HSE06 predicts that Er$_2$OS$_2$ (P2$_1$/c) (remark: 4f levels left out) has a calculated band gap of 3.64 eV.
HSE06 gives Ba$_6$MgHf(BO$_3$)$_6$ (R$\bar{3}$) a calculated band gap of 6.36 eV.
HSE06 predicts that FeSi17N24 (Pm) has a calculated band gap of 0.93 eV.
HSE06 gives Ba2Y2O5 (Pbam) a calculated band gap of 4.32 eV.